DFT results

| crystal | space group | theory | result |
|---|---|---|---|
| V2O3F3 | P1, no. 1 | r2SCAN+U | electron mass (along a) 1.4 m_e |
| RbV2SbO8 | C2/m, no. 12 | r2SCAN | electron mass (along b) 1.0 m_e; electron mass (along a) 8.8 m_e |
| Rb3K4AgCl8 | C2/m, no. 12 | r2SCAN+rVV10 | electron mass (at 7° from c) 0.49 m_e; electron mass (along b) 0.50 m_e; electron mass (at 7° from the normal to the bc plane) 0.56 m_e |
| Na2CeSbSe4 | P2/m | r2SCAN+rVV10 | electron mass (along b) 0.18 m_e; electron mass (along a) 0.46 m_e; electron mass (normal to the ab plane) 0.81 m_e |
| C3H5F5O2S | P2_1/c, no. 14 | r2SCAN+rVV10 | electron mass (at 4° from a) 1.9 m_e; electron mass (at 4° from the normal to the ab plane) 4.3 m_e; electron mass (along b) 7.2 m_e |
| gamma-CaCl2·4H2O | - | r2SCAN+rVV10 | electron mass (at 8° from c) 0.45 m_e; electron mass (at 8° from the normal to the bc plane) 0.48 m_e; electron mass (along b) 0.51 m_e |
| ZnSbO2Br | P2_1/m, no. 11 | r2SCAN+rVV10 | electron mass (at 10° from a) 0.51 m_e; electron mass (at 10° from the normal to the ab plane) 0.74 m_e; electron mass (along b) 3.7 m_e |
| Cs2KV2F7 | I4/mmm, no. 139 | r2SCAN+U | electron mass (in the ab plane) 0.50 m_e; electron mass (along c) 0.55 m_e |
| BiMn3(BO3)4 | C2, no. 5 | r2SCAN+U | electron mass (along a) 1.9 m_e; electron mass (along b) 2.2 m_e |
| AuBO3 | P2_1/c, no. 14 | r2SCAN+rVV10 | electron mass (along c) 0.60 m_e; electron mass (along b) 0.95 m_e; electron mass (normal to the bc plane) 20 m_e |
| KAcTiS4 | P2_1/m, no. 11 | r2SCAN+rVV10 | electron mass (along b) 1.1 m_e; electron mass (along c) 2.1 m_e; electron mass (normal to the bc plane) 24 m_e |
| K2MnCl2F2 | I4/mmm, no. 139 | r2SCAN+U | electron mass (in the ab plane) 0.51 m_e; electron mass (along c) 0.46 m_e |
| C12H16N6O20Zn | P-1, no. 2 | r2SCAN+rVV10 | electron mass (at 6° from a) 3.6 m_e; electron mass (at 6° from the normal to the ac plane) 7.8 m_e |
| Li3NpS3 | R-3, no. 148 | r2SCAN | electron mass (in the ab plane) 7.1 m_e; electron mass (along c) 31 m_e |
| SrCaZnSbAs | Cmc2_1, no. 36 | r2SCAN+rVV10 | electron mass (along a) 0.14 m_e; electron mass (along c) 0.47 m_e; electron mass (along b) 1.1 m_e |
| Cs2MgCdAs2 | P-4m2, no. 115 | r2SCAN+rVV10 | electron mass (in the ab plane) 0.21 m_e; electron mass (along c) 0.85 m_e |
| ordered Ba0.5Sr1.5Pb | Pmc2_1, no. 26 | r2SCAN | electron mass (along a) 0.095 m_e; electron mass (along c) 0.21 m_e; electron mass (along b) 0.38 m_e |
| LiPb2NpTe4 | P2/m, no. 10 | r2SCAN+rVV10 | electron mass (along b) 0.18 m_e; electron mass (at 2° from [101]) 1.1 m_e; electron mass (at 3° from [10−1]) 13 m_e |
| Rb2Cu2ThTe4 | C2/m, no. 12 | r2SCAN+rVV10 | electron mass (along b) 0.40 m_e; electron mass (at 2° from c) 0.44 m_e; electron mass (at 2° from the normal to the bc plane) 4.3 m_e |
| Sc2TeSe2 | Immm, no. 71 | r2SCAN+rVV10 | electron mass (along c) 0.48 m_e; electron mass (along b) 0.56 m_e; electron mass (along a) 0.84 m_e |
| SrSnTe2 | R-3m, no. 166 | r2SCAN+rVV10 | electron mass (in the ab plane) 0.20 m_e; electron mass (along c) 1.5 m_e |
| Na2PdO2 | Immm | r2SCAN | electron mass (along a) 0.58 m_e; electron mass (along c) 1.3 m_e; electron mass (along b) 3.3 m_e |
| Rb4Mg3Br10 | I4/mmm | r2SCAN+rVV10 | electron mass (in the ab plane) 0.33 m_e; electron mass (along c) 1.6 m_e |
| RbAuBr2Cl | C2/m, no. 12 | r2SCAN+rVV10 | electron mass (along c) 0.069 m_e; electron mass (along b) 0.21 m_e |